First-principles data

compound & space group & case & theory & remark & result \\
\hline
rutile GeO$_{2}$ & P4$_{2}$/mnm, no. 136 & cobalt incorporated on the germanium sublattice ($\mathrm{Co_{Ge}}$), in the q = -1 charge state & r²SCAN & such values missed their lab check & average initial-state O 1s core-level shift (CLS, binding-energy scale) from pristine bulk for 4 atoms in the shell 1.9 Å from the defect center, lower in value of the shell's 2 environments -0.67 eV; average initial-state O 1s core-level shift (CLS, binding-energy scale) from pristine bulk for 2 atoms in the shell 1.9 Å from the defect center, higher in value of the shell's 2 environments -0.54 eV; initial-state Ge 2p core-level binding-energy shift relative to the perfect crystal, averaged over 2 atoms 2.8 Å from the defect center -0.52 eV; initial-state O 1s core-level binding-energy shift relative to the perfect crystal, averaged over 4 atoms 3.4 Å from the defect center -0.30 eV; initial-state Ge 2p core-level binding-energy shift relative to the perfect crystal, averaged over 3 atoms 3.4 Å from the defect center -0.34 eV \\
ZrSiO$_{4}$ & I4$_{1}$/amd, no. 141 & oxygen-site vacancy paired with nitrogen incorporated on the oxygen sublattice ($\mathrm{V_{O}}$–$\mathrm{N_{O}}$), in the q = +3 charge state & r²SCAN & such values missed their lab check & oxygen 1s initial-state core-level shift (CLS) in binding energy with respect to the pristine crystal, for the one atom with the lower value among 2 inequivalent types 4.0 Å from the center of the defect 0.72 eV; O 1s BE shift vs. defect-free bulk in the initial-state approximation (single atom 4.0 Å from the defect centre, higher-valued of 2 environments at this distance) 1.12 eV; initial-state chemical shift of the oxygen 1s binding energy for one atom 5.3 Å from the centre of the defect, referenced to the perfect lattice 1.63 eV \\